Computed values

| formula | symmetry | system | functional | remark | result |
|---|---|---|---|---|---|
| non-crystalline SiO2 with 1 mol of OH per 6 mol of Si (simulation cell Si36O75H6) | - | reaction Si-O + NH3 → Si-NH2 + H-O of one molecule with one Si-O bond, at one typical 1.62 Å bond of the attacked SiO4 unit, leaving O shared by 2 Si with a bond angle of 137°, product-state values | r2SCAN+rVV10 | the glass is a bond-switching model | distance between the attacked Si and the leaving O 3.25 Å; separation between the Si under attack and the incoming molecule's N 1.71 Å; r(N_mol···H_transferred) 1.84 Å; d(O_leaving–H_transferred) 0.98 Å |
| isolated Mo(ads) at step B (triangular microfacet) of Ru(0001) | - | - | PBEsol | - | E(step foot) − E(terrace) -0.715 eV |
| zinc blende SiC | - | silicon self-interstitial, 3C polytype, charge +1, spin 1/2, about Cs symmetry, nucleus: C with 4 Si at 1.80 to 1.89 Å, 4.01 Å from the atom with the most spin | HSE06 | this charge is never the stable one; the state is in doubt | smallest-magnitude principal value of the ¹³C hyperfine tensor 22.1 MHz; principal ¹³C hyperfine coupling constant of intermediate magnitude 22.1 MHz; largest-magnitude principal value of the ¹³C hyperfine tensor 26.1 MHz; core-polarization contribution to the ¹³C isotropic hyperfine coupling constant -0.75 MHz |
| RuO4 adsorbed on bare NiSi(010), in the setting Pnma, whose b is the shortest axis | - | coverage 0.89 per nm², intact | vdW-DF2 | not checked against measurements; may include a relaxation of the slab itself; partly dissociated, with a bond stretched by over 18%; the thin slab distorts; the surface is metastable, as it has a lower form; at best metastable, as a reacted form is lower in r2SCAN+rVV10 | adsorption energy (negative if bound) -5.91 eV |
| InGaZnO4 in a low-density amorphous state at 5.53 g/cm³ | - | O atom (bonded to 1 In, 1 Ga and 1 Zn; 3.34 Å from the defect) at an O vacancy holding one H (charge -1; as H on metal; the missing O was bonded to 4 In; nearest metals In at 1.9 Å, In at 2.0 Å, In at 2.5 Å, In at 2.7 Å and Ga at 3.6 Å) | LAK on r2SCAN geometries | such values missed their lab check; a learned potential made the glass; metals trap two of the electrons, and in HSE06 such forms are almost never as stable as charge +1; includes a lasting rearrangement of the glass | ¹⁷O QCC (C_Q) 5.22 MHz |
| V3B4 | Immm | - | PBEsol + Boltzmann transport | the same calculation in r2SCAN missed its lab check | a-axis phonon-limited resistivity at 373 K 11.0 μΩ·cm; b-axis phonon-limited resistivity at 373 K 14.1 μΩ·cm; phonon-limited electrical resistivity along c at 373 K 13.6 μΩ·cm; directionally averaged electron-phonon resistivity at 373 K 12.7 μΩ·cm |
| amorphous gallium zinc oxide with an atomic Ga:Zn ratio of 1:2 | - | Zn atom (bonded to 4 O; 3.74 Å from the defect) at interstitial H (charge -1; as a hydroxyl; nearest metals Ga at 2.3 Å, Ga at 2.5 Å, Ga at 2.6 Å, Zn at 3.1 Å and Zn at 3.1 Å) | r²SCAN | such values missed their lab check; a learned potential made the glass; metals trap two of the electrons, and in HSE06 such forms are almost never as stable as charge +1 | ⁶⁷Zn quadrupolar coupling constant C_Q 14.2 MHz; EFG asymmetry parameter η 0.57 |
| wurtzite GaN | P63mc | interstitial O, charge -1, spin 1/2, about Cs symmetry, nucleus: N with 4 Ga at 1.91 to 2.00 Å, 2.55 Å from the atom with the most spin | HSE06 | this charge is never the stable one | spin-up minus spin-down p occupation in the atom's PAW sphere 0.063 electrons |
| bare (0001)-oriented cobalt surface | - | surface Co atom (bonded to 9 Co, and to Cl of the adsorbate; 0.1 Å above the adsorbate-free surface's top heavy atom; one of 3 alike) beside reacted SiHCl3 (split into Cl2Si (on Co), H (on Co) and Cl (on Co)), areal coverage of 1.19 per square nanometer | RPBE ΔSCF on r2SCAN+rVV10 geometries | its lab check passed, but had no case like this; other products may be lower; about the mean of a spin-split line | Co 2p3/2 core-level shift with respect to the substrate line -0.21 eV |
| Ni adatom on freestanding monolayer 1T-HfSe2 | - | - | HSE06 | such sites, shapes and spins missed their lab check | net magnetic moment from spin at q = -1 1 Bohr magnetons; nearest-neighbour Ni–Se distance in charge state -1 2.29 Å; z(Ni) − z(outer atomic plane), charge state q = -1 0.12 Å; Bader charge of Ni for the defect in charge state -1 -0.09 e; net magnetic moment from spin at q = -2 0.0 Bohr magnetons; nearest-neighbour Ni–Se distance in charge state -2 2.30 Å |
| single ruthenium adatom on W(110) whose surface layer is a quarter Ag | - | - | transition-state theory on PBEsol with r2SCAN+rVV10's prefactor | not checked against measurements; the added element's arrangement is assumed | adatom hop rate per path along the easy diffusion direction at 25 °C 5.8e-24 s⁻¹; adatom hop rate per path along the easy diffusion direction at 100 °C 9.3e-17 s⁻¹; adatom hop rate per path along the easy diffusion direction at 250 °C 1.5e-08 s⁻¹; adatom hop rate per path along the easy diffusion direction at 400 °C 0.00055 s⁻¹ |
| GeH4 on O-precovered Ir(111) (quarter monolayer, fcc hollows, 2×2 periodicity) | - | not dissociated, surface concentration 0.98E14 cm-2 | r2SCAN+rVV10 | at best metastable, as a reacted form is lower in r2SCAN+rVV10 | Bader charge on the adsorbate (net, positive for electron loss) 0.01 e; work function shift upon adsorption -0.13 eV |
| nucleophilic cleavage by F⁻ of the Si–N bond in the Si(NH2)(OH)2-N(SiH3)2 cluster model of Si3N4 in aqueous media | - | 3 additional explicit water molecules, 1 M etchant, associative mechanism | ωB97M-V/C-PCM//B3LYP-D4 | this method missed its lab check; the change with temperature is unreliable; ωB97M-V's Si-N barriers are far below those from measured etch rates | decadic logarithm of the Eyring–Polanyi rate per bond in s⁻¹ at 80 °C with etchant at 1 mol dm⁻³ -0.2 |
| a-Si3N4 surface at coverages of 4.3 nm⁻² for NH2 and 4.3 nm⁻² for NH | - | O atom (bonded to C, and to Si of the surface) of intact adsorbed MeCHO, areal coverage of 0.86 per square nanometer | PBEsol ΔSCF on r2SCAN+rVV10 geometries | not checked against measurements; one small patch, and a learned potential made the glass; the surface is metastable, as it has a lower form; at best metastable, as a reacted form is lower | core-level O 1s binding-energy shift (relative to O bonded to C in gaseous MeCHO) -3.42 eV |
| H interstitial in amorphous In-Ga-Zn-O (In:Ga:Zn = 5:1:3) | - | H bound to In/Zn at 1.83/1.94 Å, q = -1, no O closer to H than the one at 2.65 Å | r²SCAN | a learned potential made the glass; this method's wavenumbers just missed their lab check | highest-frequency H vibrational mode (harmonic) 1443 cm-1; Bader charge of H -0.43 e |
| SiH3* dissociation to SiH2* and H* on Mo/Si-terminated t-MoSi2(110) | - | - | optB88-vdW//rev-vdW-DF2 | not checked against measurements | reaction energy E_rxn, non-interacting separate adsorbates -0.21 eV |
| O-terminated TiN(111) with 1 ML O on the sites of the next N layer and H on 1/3 of the O atoms | - | tricarbonyl(cycloheptatriene)molybdenum adsorbed, A = 0.93 nm² per cell | r2SCAN+rVV10 | - | Δμz of the cell on adsorption, with z along the outward normal and positive meaning positive end outward 0.19 e Å; adsorption-induced work function change -0.38 eV; zero-point vibrational energy correction to E_ads 0.03 eV; harmonic adsorption entropy at 250 °C and 1 bar -198 J/(mol K) |
| electron-impact ion-pair formation from gas-phase MoCl(NH2) giving Mo(NH2)⁺ and Cl⁻ | - | - | B2GP-PLYP-D3(BJ)//ωB97X-D3(BJ) | not checked against measurements | thermochemical onset at 0 K 7.71 eV |
| gas-phase dissociative electron attachment e⁻ + TaCl4(dmae) → TaCl3(dmae) + Cl⁻ | - | dmae: 2-dimethylaminoethoxo | PBE0-D3(BJ)//ωB97X-D3(BJ) | not checked against measurements | thermochemical onset at 0 K 0.40 eV |
| methylated amorphous SiO2 (a model of SiOCH), with 2.8 Si-CH3 and 1.4 OH per nm² | - | reaction [C4H10O3P]* + Ru(PhEt)(Et-chd) → [C4H10O3P]Ru(PhEt)* + Et-chd (Ru(PhEt)(Et-chd) = (1-ethyl-1,4-cyclohexadiene)(ethylbenzene)ruthenium) at a full inhibitor layer of butylphosphonic acid (bound by BuPO3H2 + OH* → PC4H10O3* + H2O; 0.7 per nm²), 1.45 nm² cell | rev-vdW-DF2//r2SCAN+rVV10 | not checked against measurements; from a constrained structure, not a true saddle; one patch of a glass that a learned potential made; the constraint may raise the top; the products lie above the transition state; the slab may have a lower form | ΔETS (vs. separated reactants) 2.06 eV |
| rock salt GaN with Zn on 12.5% of the cation sites and Ti on 12.5% of the cation sites | - | stress-free, one quasi-random Ga36Zn6Ti6N48 cell | LDA | not checked against measurements | cell length a 4.200 Å |
| amorphous HfO2 with 6.7 OH/nm² | - | reaction O-H* + AlMe2(OiPr) → O-AlMe2* + iPrOH (AlMe2(OiPr) = isopropoxodimethylaluminium), A = 1.19 nm² per cell | optB88-vdW//r2SCAN+rVV10 | not checked against measurements; one patch of a glass that a learned potential made | reaction energy before product desorption, relative to the separated reactants -2.21 eV; net reaction energy with reactants and products at infinite separation -1.57 eV; E_des of the gaseous product 0.64 eV |
| polar o-HfO2 with 3.12% of the cations replaced by Ca and 1.56% of the O sites left vacant as compensation | - | at zero stress, single quasirandom Hf31CaO63 supercell without domain walls, tensor axes: 1 long axis, 3 along P (P = 0 in fluorite) | HSE06 | not checked against measurements | elastic modulus C44 93 GPa; elastic modulus C55 83 GPa; elastic modulus C66 123 GPa |
| Al on the Hf sublattice at the 180° domain boundary on (010) in polar orthorhombic Hf0.5Zr0.5O2 (Pca2_1, No. 29) | - | tetragonal distortion pattern retained, polar layers in registry, alternating (001) cation planes, q = -1, defect at fractional coordinates (0, 0, 0) of the nonpolar parent, 53 Å² of wall per defect | r2SCAN on r2SCAN+rVV10 geometries | not checked against measurements; the wall slides freely from some places; the wall is held partway through a step, so it depends on the defects' spacing; uncorrected for its images' field, which can attract the wall | defect-to-DW binding energy (positive means attraction) 0.357 eV |
| the reaction CHNH* → HCN* + H* on Si-terminated ZrSi2(021) (axes c < a < b) | - | - | harmonic transition-state theory on optB88-vdW//rev-vdW-DF2 | the same calculation in rev-vdW-DF2 missed its lab check on barriers | log10(kf/s⁻¹) at 200 °C 1.6; log10(kf/s⁻¹) at 300 °C 3.6; log10(kf/s⁻¹) at 400 °C 4.9; log10 of the site-normalized backward rate constant in s⁻¹ at unit coverages, 300 °C 1.7 |
| isolated neutral H–Rb diatomic system | - | lowest-lying state found, measured from the free-atom dissociation limit | scalar-relativistic PBE0 | not checked against measurements | interaction energy ΔE_int at 2 Å -1.393 eV |
| gas-phase formation of Si(CH3)3(OCHO) and HCl from SiCl(CH3)3 and HCOOH by protonolysis | - | - | ωB97X-D3(BJ) | - | newly formed Si–O bond distance in product 1 1.72 Å; MBO of the newly formed Si–O bond in product 1 0.98; Hirshfeld charge of Si in the first product 0.45 e; length of the newly formed H–Cl bond in the second product 1.28 Å; Mayer bond order between the newly bonded H and Cl atoms in the second product 0.99 |
| amorphous phase of In-Ga-Zn-O with 3:1:1 cation stoichiometry | - | O atom (bonded to 2 In, 1 Ga and 1 Zn; 3.90 Å from the defect) at interstitial H (charge -1; as a hydroxyl; nearest metals Zn at 2.5 Å, Ga at 2.5 Å, Zn at 2.5 Å, In at 2.6 Å and In at 2.8 Å) | HSE06 on r2SCAN geometries | such values missed their lab check; a learned potential made the glass; it may ionize in a larger cell; metals trap two of the electrons, and in HSE06 such forms are almost never as stable as charge +1; includes a lasting rearrangement of the glass | ¹⁷O QCC (C_Q) -2.12 MHz |
| CuAu-I ordered In0.5Ga0.5As | - | niobium substitutional on gallium, spin-polarized, total moment 1 μB at charge state +1 and 2 μB at charge state 0 | r²SCAN | such energies were too low in their lab check | vertical defect-to-conduction-band transition energy, initial charge 0 0.11 eV; vertical optical emission energy, defect to valence band, charge 0 before capture 0.19 eV |
| electron-impact ion-pair formation from gas-phase CF3SH giving CF2SH⁺ and F⁻ | - | parent molecule: trifluoromethanethiol | CCSD(T)//ωB97X-D3(BJ) | not checked against measurements | thermochemical onset at 0 K 9.45 eV |
| Al | Fm-3m | cleavage along a (111) plane doped with Li at Al sites, Li coverage 3.63 atoms nm⁻² or 1 per 4 primitive 1×1 cells, no net cell charge, cleavage through a 2.30 Å interlayer gap | PBEsol on rescaled r2SCAN geometries | the same calculation in r2SCAN missed its lab check | change in relaxed ideal work of fracture per Li atom (energy at the new surface minus that in the bulk, negative if embrittling) -0.22 eV; relaxed (W_sep − W_sep,pure)/W_sep,pure -6.6 % |
| a shorted capacitor of tetragonal (P4mm) PbTiO3 (001) between SrO-ended SrRuO3(001) electrodes | - | 17 cation planes thick, ending in TiO2, cubic perovskite SrRuO3 strained to fit the film, abrupt single-domain model, with Sn in place of all the outermost cations at its top interface, polarized toward the top interface | spin-polarized r2SCAN+rVV10 on geometries relaxed without spin | the same calculation in HSE06 missed its lab check; sensitive to spin; a band edge is near the Fermi level in r2SCAN+rVV10, so carriers may spill into the film | conduction-band offset from the electrode Fermi level (P away from the interface) 1.11 eV; electron Schottky barrier height with polarization pointing toward the interface -0.04 eV; p-type SBH (polarization away from the interface) 0.79 eV; hole SBH at the interface on the head side of the polarization vector 1.94 eV |